First-principles data

At the harmonic transition-state theory on optB88-vdW//rev-vdW-DF2 level, the reaction MoO2(acac)2* → MoO2(CH3C(O)CC(CH3)O)(acac)* + H* on Mo(110) precovered with 1.1 acac per nm² (1.75 nm² cell, acac: acetylacetonate) (remark: the same calculation in rev-vdW-DF2 missed its lab check on clean surfaces' barriers; the barrier may be far too high, as the path may not begin at the reactant's lowest pose; the search may have missed a lower arrangement of the layer; may be too fast, as any rise to the separated fragments isn't counted) shows a log10 of the reaction probability per collision from the gas (300 °C, if the layer doesn't block it) of 0.0. According to harmonic transition-state theory on rev-vdW-DF2, the reaction chd* → cyclo[CH2CHCHCHCHCH]* + H* on Ru(0001) precovered with 7.9 CO per nm² (1.02 nm² cell, chd: 1,3-cyclohexadiene) (remark: this method missed its lab check on clean surfaces' barriers; any barrier to entering the layer is left out; may be too fast, as any rise to the separated fragments isn't counted) has a log10 of the reaction probability per collision from the gas (300 °C, if the layer doesn't block it) of 0.0. At the harmonic transition-state theory on RPBE//rev-vdW-DF2 level, the reaction Ir(MeCp)(chd)* → Ir(chd)* + (MeCp)* on Ir(211) precovered with 7.7 O per nm² (1.82 nm² cell, chd: 1,3-cyclohexadiene) (remark: may be too fast, as any rise to the separated fragments isn't counted) shows a log10 of the reaction probability per collision from the gas (300 °C, if the layer doesn't block it) of -17.1. According to harmonic transition-state theory on r2SCAN+rVV10//rev-vdW-DF2, the decomposition of surface-bound PtCl2(CO)2 to surface-bound PtCl(CO)2 and Cl on Si-terminated PtSi(011) (b < a < c) bearing an Si precoverage of 15.8 per nm² (slab cell with a surface area of 1.58 nm²) (remark: the same calculation in rev-vdW-DF2 missed its lab check on clean surfaces' barriers; the barrier may be too high, as the path starts above the reactants' lowest state; the saddle has no imaginary mode on a rigid slab; the search may have missed a lower arrangement of the layer; the saddle is mainly another motion than the bond's breaking; may be too fast, as any rise to the separated fragments isn't counted) has a log10 of the reaction probability per collision from the gas (300 °C) of 0.0. At the harmonic transition-state theory on optB88-vdW//rev-vdW-DF2 level, the reaction SiH3CH3* → SiH2CH3* + H* on Si-terminated IrSi(011) (axes b < a < c) precovered with 5.1 F per nm² (1.57 nm² cell) (remark: the same calculation in rev-vdW-DF2 missed its lab check on clean surfaces' barriers; any barrier to entering the layer is left out) shows a log10 of the reaction probability per collision from the gas (300 °C, if the layer doesn't block it) of 0.0. According to harmonic transition-state theory on r2SCAN+rVV10//rev-vdW-DF2, the bond-breaking step HCOOH* → COOH* + hydrogen adatom on rhodium (211) with a preadsorbed CH2CHCH2 density of 2.8 nm⁻² (slab cell with a surface area of 1.07 nm²) (remark: the same calculation in rev-vdW-DF2 missed its lab check on clean surfaces' barriers; the layer rearranges into a higher form than its reference, and a lower one may exist; any barrier to entering the layer is left out; the slab's lower magnetic state isn't used) has a log10 of the reaction probability per collision from the gas (300 °C, if the layer doesn't block it) of 0.0. According to harmonic transition-state theory on optB88-vdW//rev-vdW-DF2, the Cu(dmap)2* to Cu(CH3N(CH3)CH2C(CH3)O)(dmap)* + H* step on Al-terminated θ-CuAl2(001) at a CH3CH(CH2)CH3 precoverage of 2.7 per nm² (1.83 nm² cell, dmap: 1-dimethylamino-2-propoxide) (remark: the same calculation in rev-vdW-DF2 missed its lab check on clean surfaces' barriers; the surface itself rearranges; the search may have missed a lower arrangement of the layer; any barrier to entering the layer is left out; may be too fast, as any rise to the separated fragments isn't counted) has a log10 of the reaction probability per collision from the gas (300 °C, if the layer doesn't block it) of 0.0. At the harmonic transition-state theory on r2SCAN+rVV10//rev-vdW-DF2 level, the reaction Ti(C6H6)2* → Ti(cyclo[CCHCHCHCHCH])(C6H6)* + H* on Si-terminated C54-TiSi2(111) precovered with 13.2 H per nm² (slab cell with a surface area of 1.82 nm²) (remark: the same calculation in rev-vdW-DF2 missed its lab check on clean surfaces' barriers; the layer has a lower arrangement that the search missed; the surface itself rearranges; counts from the reactant's rearranged layer; the search may have missed a lower arrangement of the layer; may include a further rebuilding of the surface; any barrier to entering the layer is left out; may be too fast, as any rise to the separated fragments isn't counted) shows a log10 of the reaction probability per collision from the gas (300 °C, if the layer doesn't block it) of -5.7. According to harmonic transition-state theory on RPBE//rev-vdW-DF2, the reaction Si3H8* → SiH3SiHSiH3* + H* on Si-terminated tetragonal WSi2(112) precovered with 8.0 Cl per nm² (1.24 nm² cell) (remark: the layer has a lower arrangement that the search missed; the surface itself rearranges; counts from the reactant's rearranged layer; the top may be too high, as its layer is in a higher form than the reactant's; may include a further rebuilding of the surface) has a log10 of the reaction probability per collision from the gas (300 °C, if the layer doesn't block it) of -28.8. At the harmonic transition-state theory on optB88-vdW//rev-vdW-DF2 level, the reaction MoH2Cp2* → MoHCp2* + H* on Si-terminated tetragonal MoSi2(112) precovered with 3.0 (Cp) per nm² (slab cell with a surface area of 1.65 nm²) (remark: the same calculation in rev-vdW-DF2 missed its lab check on clean surfaces' barriers; the search may have missed a lower arrangement of the layer; any barrier to entering the layer is left out; may be too fast, as any rise to the separated fragments isn't counted) shows a log10 of the reaction probability per collision from the gas (300 °C, if the layer doesn't block it) of -1.4. At the harmonic transition-state theory on r2SCAN+rVV10//rev-vdW-DF2 level, SiH3CH3* → SiH2CH3* + H* on Br-precovered, Si-terminated TaSi2(10-12) (7.9 Br/nm²) (slab cell with a surface area of 1.53 nm²) (remark: the same calculation in rev-vdW-DF2 missed its lab check on clean surfaces' barriers; the layer has a lower arrangement that the search missed; the surface itself rearranges; the layer rearranges into a higher form than its reference, and a lower one may exist; may include a further rebuilding of the surface; only an estimate, as no saddle converged) shows a log10 of the reaction probability per collision from the gas (300 °C, if the layer doesn't block it) of -11.5. According to harmonic transition-state theory on rev-vdW-DF2, RuCl2(CO)3(a) → RuCl2(CO)2(a) + CO(a) on Al-terminated RuAl(100) with 5.6 adsorbed CH3 per nm² (slab cell with a surface area of 1.07 nm²) (remark: this method missed its lab check on clean surfaces' barriers; the layer rearranges into a higher form than its reference, and a lower one may exist; any barrier to entering the layer is left out; may be too fast, as any rise to the separated fragments isn't counted) has a log10 of the reaction probability per collision from the gas (300 °C, if the layer doesn't block it) of 0.0. At the harmonic transition-state theory on RPBE//rev-vdW-DF2 level, the SiH3N(CH3)2* → N(CH3)2* + SiH3* step on a mixed Ni/Si-terminated NiSi(111) slab carrying 1.9 co-adsorbed Cp per nm² (slab cell with a surface area of 1.54 nm²) (remark: a lower path, on which other bonds change too, may exist; any barrier to entering the layer is left out; may be too fast, as any rise to the separated fragments isn't counted) shows a log10 of the reaction probability per collision from the gas (300 °C, if the layer doesn't block it) of -15.9. At the harmonic transition-state theory on rev-vdW-DF2 level, MoOCl4* → MoCl4* + O* on Mo-precovered, Si-terminated Mo3Si(110) (17.7 Mo/nm²) (slab cell with a surface area of 1.35 nm²) (remark: this method missed its lab check on clean surfaces' barriers; the saddle has no imaginary mode on a rigid slab; may be too fast, as any rise to the separated fragments isn't counted; a reactant or product has no intact minimum) shows a log10 of the reaction probability per collision from the gas (300 °C) of 0.0.